* SnZrSe<sub>4</sub> (space group Imm2): rev-vdW-DF2 density of states within about 0.2 eV of the Fermi level 0.111 states/eV per atom
* MoRuSi (space group P-6m2): OFR2 density of states within about 0.2 eV of the Fermi level 0.363 states/eV per atom, mean Fermi velocity 5.341 10⁵ m/s
* Au<sub>3</sub>SrBaGe<sub>4</sub>As (space group Pmm2): r2SCAN+SOC density of states within about 0.2 eV of the Fermi level 0.360 states/eV per atom
* Ir<sub>2</sub>UGe<sub>2</sub> (space group I4/mmm), +1% biaxial strain in the (001) plane: DFT-HSE06 (remark: not the ground state) density of states within about 0.2 eV of the Fermi level 0.369 states/eV per atom, spin polarisation near the Fermi level 33.91 %, largest spin moment on one atom 2.703 μB
* Ti<sub>7</sub>Pt (space group Fm-3m): rMS-RPBEl (remark: doubtful: the average over energy may be far from the value at the Fermi level itself, and can even change the other way) density of states within about 0.2 eV of the Fermi level 1.617 states/eV per atom
* uranium trisilicide (space group Pm-3m): DFT-PBEsol density of states within about 0.2 eV of the Fermi level 0.770 states/eV per atom, mean Fermi velocity 4.402 10⁵ m/s
* Ni3Si (space group Fm-3m): DFT-r2SCAN density of states within about 0.2 eV of the Fermi level 0.644 states/eV per atom, mean Fermi velocity 4.696 10⁵ m/s
* InPd<sub>2</sub>Sr (space group Pmma): DFT-PBEsol density of states within about 0.2 eV of the Fermi level 0.414 states/eV per atom
* Fe6InSi (space group R-3m), spins ferromagnetic: TASK density of states within about 0.2 eV of the Fermi level 0.666 states/eV per atom, spin polarisation near the Fermi level -59.33 %, largest spin moment on one atom 2.698 μB
* SnSi<sub>6</sub>C<sub>3</sub> (space group R3m): DFT-HSE06 density of states within about 0.2 eV of the Fermi level 0.127 states/eV per atom
* Pt<sub>5</sub>ScSb (space group P4/mmm): DFT-HSE06 density of states within about 0.2 eV of the Fermi level 0.088 states/eV per atom
* AuTiB (space group P-3m1): DFT (LDA) density of states within about 0.2 eV of the Fermi level 0.425 states/eV per atom
* Co<sub>2</sub>Ru<sub>4</sub>NbMo (space group Pmm2): DFT-r2SCAN density of states within about 0.2 eV of the Fermi level 0.888 states/eV per atom
* Ni<sub>5</sub>Co<sub>3</sub> (space group P4/mmm): DFT (LDA) density of states within about 0.2 eV of the Fermi level 1.012 states/eV per atom, spin polarisation near the Fermi level -69.04 %, largest spin moment on one atom 1.642 μB, orbital moment of the most magnetic element 0.055 μB
* SnTiSSe3 (space group Pm): rev-vdW-DF2 density of states within about 0.2 eV of the Fermi level 0.263 states/eV per atom
* PtNiPdSi<sub>2</sub> (space group Pmc2<sub>1</sub>), +2.4% biaxial strain in the (100) plane, other dimensions held: r2SCAN+SOC density of states within about 0.2 eV of the Fermi level 0.169 states/eV per atom
* Ti2CoNiSi2 (space group R3m), +1% biaxial strain in the (0001) plane: TM (remark: doubtful: the average over energy may be far from the value at the Fermi level itself, and can even change the other way) density of states within about 0.2 eV of the Fermi level 0.668 states/eV per atom
* Mn<sub>4</sub>V<sub>3</sub>Si (space group R-3m), +2% uniaxial strain along [1-100], other dimensions held: DFT-PBEsol density of states within about 0.2 eV of the Fermi level 0.573 states/eV per atom, spin polarisation near the Fermi level -48.91 %, largest spin moment on one atom 0.562 μB, uniaxial stress, positive in tension 8.056 GPa
* VMoS<sub>3</sub>Se (space group Pm): r2SCAN+rVV10 density of states within about 0.2 eV of the Fermi level 0.470 states/eV per atom, shear modulus (Hill average) 31.55 GPa, Young's modulus (Hill average) 78.92 GPa, Poisson's ratio (Hill average) 0.251
* NbSi<sub>2</sub>O<sub>6</sub> (space group P-31m): WC density of states within about 0.2 eV of the Fermi level 0.595 states/eV per atom
* SnHfS<sub>3</sub>Se (space group Cm), -0.8% uniaxial strain along [010]: DFT (LDA) density of states within about 0.2 eV of the Fermi level 0.176 states/eV per atom
* Cr3C2 (space group P4/mbm), on the lattice of Cr3B2: DFT-PBEsol density of states within about 0.2 eV of the Fermi level 0.976 states/eV per atom
* Cu<sub>4</sub>Ni<sub>3</sub>Ru (space group P-4m2): DFT-PBEsol density of states within about 0.2 eV of the Fermi level 1.145 states/eV per atom, spin polarisation near the Fermi level -21.33 %, largest spin moment on one atom 0.918 μB, magnetocrystalline anisotropy (positive for an easy axis) 0.071 meV/atom, magnetocrystalline anisotropy per volume (positive for an easy axis) 1.008 MJ/m³, orbital moment of the most magnetic element 0.027 μB
* TiCo4Ge3 (space group I4/mmm): optB86b-vdW+SOC density of states within about 0.2 eV of the Fermi level 0.924 states/eV per atom, largest spin moment on one atom 0.650 μB, largest orbital moment on one atom, in size 0.032 μB
* MoNb<sub>7</sub> (space group I4/mmm): LDA (VWN) density of states within about 0.2 eV of the Fermi level 1.273 states/eV per atom
* Ru5Cu2Ni (space group R-3m): DFT-PBEsol density of states within about 0.2 eV of the Fermi level 1.255 states/eV per atom, spin polarisation near the Fermi level 8.59 %, largest spin moment on one atom 0.610 μB
* scandium antimonide (space group P6<sub>3</sub>/mmc): OFR2 density of states within about 0.2 eV of the Fermi level 0.204 states/eV per atom, mean Fermi velocity 4.860 10⁵ m/s
* Cr<sub>2</sub>W<sub>3</sub> (space group P4/mmm): WC density of states within about 0.2 eV of the Fermi level 0.608 states/eV per atom
* NbTi<sub>5</sub> (space group P6/mmm): r2SCAN+rVV10 density of states within about 0.2 eV of the Fermi level 1.056 states/eV per atom
* Zr<sub>3</sub>MgAs (space group Pm-3m): SCAN density of states within about 0.2 eV of the Fermi level 0.709 states/eV per atom
* Nb5Se4 (space group I4/m), +2.25% shear strain between [001] and [100]: mBEEF density of states within about 0.2 eV of the Fermi level 0.516 states/eV per atom
* AgCu5 (space group R32), on the lattice of RhCu5: optB88-vdW density of states within about 0.2 eV of the Fermi level 0.310 states/eV per atom